Computed values

When cobalt aluminide (space group Pm-3m) (in shear on (110) along [001], other stresses relaxed) is calculated with r2SCAN meta-GGA (remark: run without spin, though a magnetic state lies lower at the highest stress), the Co-Al bond length (most elongated bond of this type) under a shear strain of 0% is 2.442 Å, the Co-Al bond length (most elongated bond of this type) under a shear strain of 1.4% is 2.459 Å, the Co-Al bond length (most elongated bond of this type) under a shear strain of 3.5% is 2.485 Å, the Co-Al bond length (most elongated bond of this type) under a shear strain of 7% is 2.534 Å, the Co-Al bond length (most elongated bond of this type) under a shear strain of 10.5% is 2.588 Å and the Co-Al bond length (most elongated bond of this type) under a shear strain of 14% is 2.645 Å.